Simulation summary

Al8BeO16Zn3 (P-4m2)
functional: r²SCAN
modulus of rigidity (G): 117 GPa
Young's modulus E: 296 GPa

AlAs2Tl (P-4m2)
functional: r²SCAN+rVV10
modulus of rigidity (G): 31 GPa
Young's modulus E: 80 GPa

NiAs-type AlAs (P6_3/mmc)
functional: r²SCAN
formation energy of the most stable exchange antisite pair: 2.95 eV

CaIrNi (Imma)
functional: GGA-PBEsol
volume: 16.1 Å^3/atom

As2Cd(110) surface (I4_122)
functional: r²SCAN+rVV10
surface energy per unit area: 0.74 J/m^2

PdW2(001) surface (C2/m)
functional: r²SCAN
surface energy per unit area: 1.38 J/m^2

Br2Po2Sr3 (R-3m), point defect Rb_Sr
functional: r²SCAN+rVV10, against HSE06's band edges
acceptor ionization energy: 0.60 eV
energy separation between the deepest defect level and the nearest band edge: 0.60 eV
photon energy at the acceptor emission maximum: 1.86 eV
classical capture barrier: 1.92 eV

Cu5K2NaSc4Sn5 (P3m1)
functional: r²SCAN+rVV10
density ρ: 4.54 g/cc
decomposition energy ΔEd (compound minus competing phases): 58 meV atom⁻¹
cohesive energy: 3.83 eV/atom
electronic DOS g(EF): 0.36 per eV per atom

Al8F3Ga7H2K15NO28 (P1)
functional: HSE
magnetization M: 0.00 μB per atom

Au7Nb (Fm-3m)
functional: r²SCAN
magnetization M: 0.33 μB per atom

SrLaNiCu2 (Cmcm)
functional: r²SCAN
magnetization M: 0.00 μB per atom

Ag16B8Ga7O32Tl(100) surface (I-4)
functional: r²SCAN
remark: perhaps lowered by a distortion
surface energy per unit area: 1.23 J/m^2

Te4Th (P4/nbm)
functional: r²SCANh
theoretical Eg^dir: 1.49 eV
theoretical energy gap including spin-orbit interaction: 1.17 eV
density ρ: 6.73 g/cc
decomposition energy ΔEd (compound minus competing phases): 64 meV atom⁻¹

BaN6Ni30 (Cmmm)
functional: r²SCAN
remark: the magnetic order is undecided
magnetization M: 0.34 μB per atom

Hf4TaGe3 (I4/mcm)
functional: r²SCAN
magnetization M: 0.00 μB per atom

Cd2Se8Si3 (P-4)
functional: r²SCAN
ΔHf: -0.57 eV/atom

AlBeC3ScSi (P6_3mc)
functional: r²SCAN
theoretical band gap: 0.12 eV

Ca2O3Sr (C2/m)
functional: r²SCAN, without spin-orbit coupling, over all directions
electron band mass: 0.56 m0

AlTe (C2/m)
functional: r²SCAN+rVV10
density ρ: 4.07 g/cc
decomposition energy ΔEd (compound minus competing phases): 3 meV atom⁻¹
cohesive energy: 3.56 eV/atom

apatite-type CuO13Sr5V3 (P6_3/m)
functional: r²SCAN
density ρ: 4.36 g/cc
decomposition energy ΔEd (compound minus competing phases): -11 meV atom⁻¹
cohesive energy: 5.84 eV/atom

F4LuNa (P3)
functional: r²SCAN
bulk modulus: 91 GPa

Cl6Na3Sc (P6_3/mcm)
functional: r²SCAN+rVV10
magnetization M: 0.00 μB per atom

O5TiW (Cmcm)
functional: r²SCAN+U
ΔHf: -2.62 eV/atom

BaGe4O9 (Pca2_1)
functional: HSE
theoretical band gap: 5.17 eV

O2Y3 (P6_3/mmc)
functional: GGA-PBEsol
modulus of rigidity (G): 34 GPa
Young's modulus E: 89 GPa

In3P3S8Se4 (C2)
functional: HSE06+D3
volume: 24.2 Å^3/atom

BrLaNa2O12Sb4(0001) surface (R-3)
functional: r²SCAN+rVV10
VBM depth below vacuum: 6.72 eV

Ba2N18Sr4W6Y3 (Immm)
functional: r²SCAN
density ρ: 7.82 g/cc
decomposition energy ΔEd (compound minus competing phases): 0 meV atom⁻¹
cohesive energy: 5.97 eV/atom
electronic DOS g(EF): 0.11 per eV per atom

Li48MoNO22 (Pm)
functional: r²SCAN
ΔHf: -1.65 eV/atom

CaO12Sn3Ti4 (Pmmn)
functional: r²SCAN
bulk modulus: 79 GPa

As2SnSr (C2/c)
functional: r²SCANh
ΔHf: -0.72 eV/atom

Au4F48NbP7Sb4 (P1)
functional: HSE06+D3
magnetization M: 0.00 μB per atom